DFT results

Task: estimate the TASK result for a regular Ge-Ge bond with added O near the interface of nitrided GeO2 on Ge(001) (1.1 Å into the Ge from interface 2) (remark: one site in one model; one charge is only metastable; the defect moves or rebonds away from this site; the same calculation in HSE06 missed its lab check).
Answer: +1/0 CTL with respect to the VBM of Ge -1.62 eV